First-principles data

Within optB86b-vdW, HfRuCoAl (F-43m) (remark: without LO-TO splitting) is found to have a highest Γ-point phonon frequency of 295 cm-1.
Within PET-MAD-S 1.6 (machine-learned potential), Rb2PdF3Cl (Amm2) (remark: without LO-TO splitting) is found to have a highest Γ-point phonon frequency of 503 cm-1.